Computed values

formula; symmetry; case; theory; remark; result
La2Cu2O2SeS; P4mm, tetragonal; conduction-band electrons; HSE06+SOC; -; "Seebeck coefficient α for a doping density of 1e+18/cm³ at 600 K -576 uV/K; Seebeck coefficient α for a doping density of 1e+19/cm³ at 600 K -380 uV/K; Seebeck coefficient α for a doping density of 1e+20/cm³ at 600 K -195 uV/K; Seebeck coefficient α for a doping density of 1e+21/cm³ at 600 K -77 uV/K"
BaAgBiTe3; P2_1/m, monoclinic; holes in the valence band; r2SCAN+SOC; The undoped crystal's own electrons and holes change the coefficient by 10 μV/K or more up to 10¹⁸ per cm³ at 300 K, up to 10¹⁹ at 600 K and up to 10²⁰ at 900 K, and the second set's often at heavier doping and lower temperature too. Those values, of which some even have their sign reversed, hang on the gap, and on giving electrons and holes the same relaxation time. r2SCAN usually makes a gap too narrow. HSE06 gives these bands a gap of 0.54 eV; Seebeck coefficient α for a doping density of 1e+21/cm³ at 600 K 28 uV/K
cubic antiperovskite PdCu3N; -; conduction-band electrons; HSE06+SOC; -; "Seebeck coefficient α for a doping density of 1e+18/cm³ at 600 K 4 uV/K; Seebeck coefficient α for a doping density of 1e+19/cm³ at 600 K -1 uV/K; Seebeck coefficient α for a doping density of 1e+20/cm³ at 600 K -46 uV/K; Seebeck coefficient α for a doping density of 1e+21/cm³ at 600 K -56 uV/K"
YAg2ScO4; P-3m1, trigonal; conduction-band electrons; HSE06+SOC; -; Seebeck coefficient α for a doping density of 1e+21/cm³ at 600 K -63 uV/K
Cs3Ta(O2)4; I-42m, tetragonal; conduction-band electrons; HSE06+SOC; -; "Seebeck coefficient α for a doping density of 1e+18/cm³ at 600 K -692 uV/K; Seebeck coefficient α for a doping density of 1e+19/cm³ at 600 K -494 uV/K; Seebeck coefficient α for a doping density of 1e+20/cm³ at 600 K -299 uV/K; Seebeck coefficient α for a doping density of 1e+21/cm³ at 600 K -126 uV/K"
In4Sb2S9; P-3c1, trigonal; holes in the valence band; r2SCAN+SOC; The undoped crystal's own electrons and holes change the coefficient by 10 μV/K or more up to 10¹⁸ per cm³ at 900 K, and the second set's often at heavier doping and lower temperature too. Those values hang on the gap, and on giving electrons and holes the same relaxation time. r2SCAN usually makes a gap too narrow. HSE06 gives these bands a gap of 1.43 eV; "Seebeck coefficient α for a doping density of 1e+18/cm³ at 600 K 707 uV/K; Seebeck coefficient α for a doping density of 1e+19/cm³ at 600 K 509 uV/K; Seebeck coefficient α for a doping density of 1e+20/cm³ at 600 K 310 uV/K; Seebeck coefficient α for a doping density of 1e+21/cm³ at 600 K 103 uV/K"
InS; P6_3/mmc, hexagonal; holes in the valence band; HSE06+SOC; -; Seebeck coefficient α for a doping density of 1e+21/cm³ at 600 K 53 uV/K
Bi4GeTe7; P-3m1, trigonal; conduction-band electrons; r2SCAN+SOC; The undoped crystal's own electrons and holes change the coefficient by 10 μV/K or more up to 10¹⁹ per cm³ at 300 K, up to 10¹⁹ at 600 K and up to 10²⁰ at 900 K, and the second set's often at heavier doping and lower temperature too. Those values, of which some even have their sign reversed, hang on the gap, and on giving electrons and holes the same relaxation time. r2SCAN can close a real gap. HSE06 gives these bands a gap of 0.01 eV; Seebeck coefficient α for a doping density of 1e+18/cm³ at 600 K 20 uV/K
Tl6TeO12; R-3, rhombohedral; holes in the valence band; HSE06+SOC; The holes are so heavy that they may hop rather than move in bands, which the calculation assumes; "Seebeck coefficient α for a doping density of 1e+18/cm³ at 600 K 688 uV/K; Seebeck coefficient α for a doping density of 1e+19/cm³ at 600 K 606 uV/K; Seebeck coefficient α for a doping density of 1e+20/cm³ at 600 K 409 uV/K; Seebeck coefficient α for a doping density of 1e+21/cm³ at 600 K 212 uV/K"
Ca2SnO2S2; C2/m, monoclinic; holes in the valence band; HSE06+SOC; -; "Seebeck coefficient α for a doping density of 1e+18/cm³ at 600 K 739 uV/K; Seebeck coefficient α for a doping density of 1e+19/cm³ at 600 K 541 uV/K; Seebeck coefficient α for a doping density of 1e+20/cm³ at 600 K 344 uV/K; Seebeck coefficient α for a doping density of 1e+21/cm³ at 600 K 161 uV/K"
Ba2SnS3F2; Pnma, orthorhombic; holes in the valence band; HSE06+SOC; -; "Seebeck coefficient α for a doping density of 1e+18/cm³ at 600 K 703 uV/K; Seebeck coefficient α for a doping density of 1e+19/cm³ at 600 K 505 uV/K; Seebeck coefficient α for a doping density of 1e+20/cm³ at 600 K 310 uV/K; Seebeck coefficient α for a doping density of 1e+21/cm³ at 600 K 133 uV/K"
AgCu(BF4)2; P-3m1, trigonal; holes in the valence band; r2SCAN+SOC; "The undoped crystal's own electrons and holes change the coefficient by 10 μV/K or more up to 10¹⁹ per cm³ at 600 K and up to 10²⁰ at 900 K, and the second set's often at heavier doping and lower temperature too. Those values, of which some even have their sign reversed, hang on the gap, and on giving electrons and holes the same relaxation time. r2SCAN usually makes a gap too narrow. HSE06 gives these bands a gap of 3.28 eV; The holes are so heavy that they may hop rather than move in bands, which the calculation assumes"; Seebeck coefficient α for a doping density of 1e+18/cm³ at 600 K -168 uV/K
Au3NbTe4; P-43m, cubic; conduction-band electrons; HSE06+SOC; -; "Seebeck coefficient α for a doping density of 1e+18/cm³ at 600 K -792 uV/K; Seebeck coefficient α for a doping density of 1e+19/cm³ at 600 K -594 uV/K; Seebeck coefficient α for a doping density of 1e+20/cm³ at 600 K -395 uV/K; Seebeck coefficient α for a doping density of 1e+21/cm³ at 600 K -196 uV/K"
Ta3S2; Aem2, orthorhombic; conduction-band electrons; r2SCAN+SOC; The undoped crystal's own electrons and holes change the coefficient by 10 μV/K or more up to 10²⁰ per cm³ at 300 K, up to 10²⁰ at 600 K and up to 10²¹ at 900 K, and the second set's often at heavier doping and lower temperature too. Those values, of which some even have their sign reversed, hang on the overlap, and on giving electrons and holes the same relaxation time. r2SCAN can close a real gap; "Seebeck coefficient α for a doping density of 1e+18/cm³ at 600 K 8 uV/K; Seebeck coefficient α for a doping density of 1e+19/cm³ at 600 K 5 uV/K"
Ba5Nb2O10; Cmc2_1, orthorhombic; conduction-band electrons; HSE06+SOC; -; "Seebeck coefficient α for a doping density of 1e+18/cm³ at 600 K -599 uV/K; Seebeck coefficient α for a doping density of 1e+19/cm³ at 600 K -402 uV/K; Seebeck coefficient α for a doping density of 1e+20/cm³ at 600 K -215 uV/K; Seebeck coefficient α for a doping density of 1e+21/cm³ at 600 K -73 uV/K"
Bi4Te3Se3; Cm, monoclinic; holes in the valence band; HSE06+SOC; -; Seebeck coefficient α for a doping density of 1e+21/cm³ at 600 K 54 uV/K